At the r²SCAN level, In2AlNAs2 (space group I-4m2, No. 119) ((001)-plane biaxial strain: +1%, cell clamped out of plane) shows a mean nearest-neighbour (NN) spacing of 2.362 Å, a smallest first-neighbour distance of nitrogen of 2.276 Å and a distance from nitrogen to the furthest atom in its first coordination sphere of 2.276 Å.
According to r²SCAN, Sn2Pb3Si3 (space group Cmm2, No. 35) ((001)-plane biaxial strain: +1%, cell clamped out of plane) has a mean nearest-neighbour (NN) spacing of 2.614 Å, a smallest first-neighbour distance of silicon of 2.462 Å and a distance from silicon to the furthest atom in its first coordination sphere of 2.741 Å.
According to r²SCAN, YAgSn2S4 (space group P2/m) (+2% uniaxial strain along [001], other dimensions held) has a mean nearest-neighbour (NN) spacing of 2.822 Å, a smallest first-neighbour distance of yttrium of 2.782 Å and a distance from yttrium to the furthest atom in its first coordination sphere of 2.784 Å.
According to GGA-PBEsol, ZrPtAg2 (space group Cmcm, No. 63) (cell parameters taken from ZrPtPd2) has a mean nearest-neighbour (NN) spacing of 2.710 Å and an avg. NN distance at the Ag site (12 neighbors) of 2.818 Å.